Simulation summary

- reaction N2H4* → 2 NH2* on Ru(0001) precovered with 1.9 (MeCp) per nm², in-plane cell area 1.59 nm²: harmonic transition-state theory on rev-vdW-DF2 (remark: this method missed its lab check on clean surfaces' barriers; any barrier to entering the layer is left out) decadic logarithm of the reactive sticking coefficient at 300 °C in the absence of blocking by the layer 0.0